First-principles data

According to RPBE//rev-vdW-DF2, the reaction Ru(acac)2(CO)2* → Ru(CH3C(O)CHC(CH2)O)(acac)(CO)2* + H* on Ru(10-11) (acac: acetylacetonate) (remark: this method puts whole depositions too far uphill) has a ΔE of reaction with adsorbates at infinite separation of -1.42 eV.
At the r2SCAN+rVV10//rev-vdW-DF2 level, Si3H8* dissociation to SiH3SiH2* and SiH3* on the Si-terminated Mo3Si(110) surface at a precoverage of 5.9 I nm⁻² (in-plane cell area 1.35 nm²) (remark: not checked against measurements; it may split as it lands; an adsorbed state may be short-lived) shows a ΔE of reaction with adsorbates at infinite separation of 0.45 eV.
At the HSE06-D3(BJ)//r2SCAN+rVV10 level, the etch step (*O)2SiF2 + HF(g) + NH3(g) → (*O)SiF3 + *OH + NH3(g) (HF breaking the Si-O back bond, with NH3 as the proton's relay; once the site has reacted with 1 HF) on α-cristobalite SiO2(101) with 4.9 single Si-OH groups per nm² (surface area of 1.63 nm² per cell) (remark: not checked against measurements) shows an overall reaction energy, separated reactants to separated products of -0.28 eV, a reaction energy from the separated reactants to the separated products, at the best site found of -0.39 eV, a ΔE_rxn (separated reactants → adsorbed products, before desorption) of -1.03 eV and a desorption energy (E_des) of the gas-phase product of 0.75 eV.
According to rev-vdW-DF2 on r2SCAN+rVV10 geometries, the reaction Si-O + HF → Si-F + H-O of one molecule with one Si-O bond in vitreous CaMgSi2O6 (attack at the Si of one SiO4 unit, 1.65 Å bond taken as typical, leaving O shared by 2 Si with a bridging angle of 121°) (remark: the same calculation in r2SCAN+rVV10 missed its lab check on reaction energies; a learned potential made the glass; other bonds change too; the search is unsure in glasses with a metal) has a ΔE_r with respect to the isolated gas molecule and the empty glass host (exothermic if < 0) of 0.42 eV.
According to ωB97M-V//r2SCAN+rVV10, the reaction CH3* + H* → CH4(g) (recombinative desorption) at two bonded surface atoms (Ga-CH3 and N-H) on otherwise clean GaN(10-10), strained by +1.5% in its plane (1.35 nm² cell) (remark: not checked against measurements) has a reaction energy with products at infinite separation of 1.71 eV, a reaction energy with products still adsorbed of 1.43 eV and an E_des of the gaseous product of 0.28 eV.
At the optB88-vdW//rev-vdW-DF2 level, the reaction Ti(NH2)Cp2* → TiCp2(NH)* + H* on N/Ti-terminated TiN(100) (remark: this method puts whole depositions too far uphill) shows a ΔE of reaction with adsorbates at infinite separation of 0.32 eV.
At the r2SCAN+rVV10//rev-vdW-DF2 level, adsorbed CNH → adsorbed CN + adsorbed H on θ-CuAl2(101) with Al/Cu termination (remark: not checked against measurements) shows a ΔE of reaction with adsorbates at infinite separation of -0.31 eV.
According to rev-vdW-DF2, the reaction cyclo[CH(SiH3)CHCHCHCH]* → (Cp)* + SiH3* on Ni/Si-terminated NiSi(010) (axes b < a < c) (remark: not checked against measurements; a pose with a barely broken bond is lower) has a ΔE of reaction with adsorbates at infinite separation of 0.00 eV.
At the RPBE//rev-vdW-DF2 level, the reaction Ni(CH3NC(CH3)NCH2)(Me-amd)* → Ni(Me-amd)* + CH3NC(CH3)NCH2* on Al-terminated NiAl(100) (Me-amd: N,N'-dimethylacetamidinate) (remark: this method puts whole depositions too far uphill) shows a ΔE of reaction with adsorbates at infinite separation of -0.68 eV.
According to optB88-vdW//rev-vdW-DF2, the reaction CH2NH2* → CH2NH* + H* on Al/Cu-terminated η2-CuAl(001) (axes b < c < a) (remark: not checked against measurements) has a ΔE of reaction with adsorbates at infinite separation of 0.07 eV.
According to RPBE//rev-vdW-DF2, CH3CH2CH3* → CH3CH2CH2* + H* on the Si-terminated Mo5Si3(110) surface (remark: not checked against measurements) has a ΔE of reaction with adsorbates at infinite separation of 0.13 eV.
According to RPBE//rev-vdW-DF2, O2* → 2 O* on Cp-precovered Rh(211) (1.7 Cp/nm²) (in-plane cell area 1.78 nm²) (remark: not checked against measurements; it may split as it lands; the search may have missed a lower arrangement of the layer) has a ΔE of reaction with adsorbates at infinite separation of -2.39 eV.
According to r2SCAN+rVV10, the reaction Si-C + HCl → Si-Cl + H-C of one molecule with one Si-C bond in H-free a-SiO_xC_y with 9 at.% C (cell composition Si42C10O64) (for a representative 1.89 Å bond between the Si under attack (bound to 2 O, 2 C) and the leaving-group C (bound to 4 Si, at 82°, 112° and 120° to the bond)) (remark: this method missed its lab check on reaction energies; the glass is a bond-switching model) has a ΔE_r with respect to the isolated gas molecule and the empty glass host (exothermic if < 0) of 1.02 eV.
At the RPBE//rev-vdW-DF2 level, the reaction ZrCpCl2* → ZrCl2* + (Cp)* on Al-terminated D023-ZrAl3(110) (remark: this method puts whole depositions too far uphill) shows a ΔE of reaction with adsorbates at infinite separation of 0.63 eV.
At the r2SCAN on r2SCAN+rVV10 geometries level, the reaction La-O + CH3OH → La-OCH3 + H-O of one molecule with one La-O bond in amorphous La2Si2O7 (at one 2.36 Å bond picked for a low transition state, with the attacked La bonded to 6 O, and the leaving O to 1 Si and 2 La at angles of 101° and 165° to the bond) (remark: the same calculation in r2SCAN+rVV10 missed its lab check on reaction energies; a learned potential made the glass; other bonds change too; the search is unsure in glasses with a metal) shows a ΔE_r with respect to the isolated gas molecule and the empty glass host (exothermic if < 0) of -0.22 eV.
According to RPBE//r2SCAN+rVV10, the reaction Ta-N-H* + Ti(NMe2)4 → Ta-N-Ti(NMe2)3* + HNMe2 (next cycle's ligand exchange; following N-H* + TaCl5 → N-TaCl4* + HCl and then N-TaCl4* + NH3 → N-TaCl3(NH2)* + HCl and then N-TaCl3(NH2)* + NH3 → N-TaCl2(NH2)2* + HCl and then N-TaCl2(NH2)2* + NH3 → N-TaCl(NH2)3* + HCl and then N-TaCl(NH2)3* + NH3 → N-Ta(NH2)4* + HCl; the grafted Ta is bonded to one NH of the surface) on β-Si3N4(0001) surface with 6.0 NH2/nm² and 6.0 NH/nm² (in-plane supercell area of 1.50 nm²) (remark: not checked against measurements; other bonds change too) has an overall reaction energy ΔE (isolated reactants → isolated products) of 0.81 eV, an energy of the adsorbed products relative to the separated reactants, prior to desorption of 1.23 eV and a desorption energy E_des of the gaseous product of -0.42 eV.